Task: estimate the RPA@r2SCAN result for Sr2YO3 (P-3m1) (P3m1 order with 33% unlike pairs).
Answer: energy relative to the P-3m1 order with 33% unlike pairs 0.031 meV/atom

Task: estimate the LDA result for Sr2MgTe3 (P-3m1) (P-3m1 order with 17% unlike pairs) (remark: doubtful: it includes the strain energy of another functional's geometry).
Answer: energy relative to the P-3m1 order with 33% unlike pairs 3.955 meV/atom

Q: What does HSE06 give for Y$_3$As$_2$Bi (P$\bar{3}$m1) (P3m1-type order, 17% pairs of dissimilar atoms) (remark: doubtful: it includes the strain energy of another functional's geometry)?
A: The energy relative to the P-3m1 order with 33% unlike pairs is -3.325 meV/atom.

Task: estimate the PBEsol+D3(BJ) result for In3AsSb2 (P-3m1) (P-3m1 order with 17% unlike pairs) (remark: doubtful: it includes the strain energy of another functional's geometry).
Answer: energy relative to the P-3m1 order with 33% unlike pairs 0.489 meV/atom

Q: What does HSE06 give for Pb$_3$S$_2$Te (P$\bar{3}$m1) (P3m1-type order, 33% pairs of dissimilar atoms)?
A: The energy relative to the P-3m1 order with 33% unlike pairs is 0.140 meV/atom.

Q: What does r2SCAN0 give for Ba$_3$OS$_2$ (P$\bar{3}$m1) (P$\bar{3}$m1-type order, 17% pairs of dissimilar atoms) (remark: doubtful: it includes the strain energy of another functional's geometry)?
A: The energy relative to the P-3m1 order with 33% unlike pairs is -1.517 meV/atom.

Q: What does HSE06 give for BaSn2Te3 (P-3m1) (P3m1 order with 17% unlike pairs)?
A: The energy relative to the P-3m1 order with 33% unlike pairs is -12.01 meV/atom.

Q: What does PET-OMat-S (machine-learned potential) give for Sn$_3$SeTe$_2$ (P3m1) (P3m1-type order, 33% pairs of dissimilar atoms)?
A: The energy relative to the P-3m1 order with 33% unlike pairs is -0.487 meV/atom.

Task: estimate the HSE06 result for PbBa$_2$S$_3$ (P$\bar{3}$m1) (P3m1-type order, 17% pairs of dissimilar atoms).
Answer: energy relative to the P-3m1 order with 33% unlike pairs 0.257 meV/atom

Q: What does HSE06 give for Al$_3$SbAs$_2$ (P$\bar{3}$m1) (P$\bar{3}$m1-type order, 17% pairs of dissimilar atoms) (remark: doubtful: it includes the strain energy of another functional's geometry)?
A: The energy relative to the P-3m1 order with 33% unlike pairs is 0.179 meV/atom.